Compound	System	Theory	Remark	Classical capture barrier from the configuration-coordinate curves (hole capture at charge +1) [eV]	Marcus capture barrier (hole capture at charge +1) [eV]
monoclinic hafnium dioxide	pair made of a calcium-for-hafnium substitution and an oxygen vacancy, on the O site with 3 Hf neighbours at a mean 2.08 Å, net spin 0 μB at charge +2 and 1 μB at charge +1, in a metastable form at charge +1	HISS	one charge is never the lowest (negative U); the host also self-traps holes; such barriers missed their lab check, and real ones can be far lower	2.30	2.10